First-principles data

a shorted capacitor of tetragonal (P4mm) BaTiO3 (001) between SrO-ended SrRuO3(001) electrodes, 17 cation planes thick, ending in TiO2, cubic perovskite SrRuO3 strained to fit the film, abrupt single-domain model, with Hf in place of all the outermost cations at its top interface, polarized away from the top interface, at the interface that the polarization points toward / r²SCAN+rVV10 (remark: not checked against measurements) / area-normalised count of contacts from film titanium to electrode strontium: 25.4 per nm² / minimum d(Ti–Sr) across the interface (film Ti, electrode Sr): 3.40 Å / average Ti(film)–Sr(electrode) contact distance: 3.40 Å / area-normalised count of contacts from film barium to electrode strontium: 6.4 per nm² / minimum d(Ba–Sr) across the interface (film Ba, electrode Sr): 3.97 Å / average Ba(film)–Sr(electrode) contact distance: 3.97 Å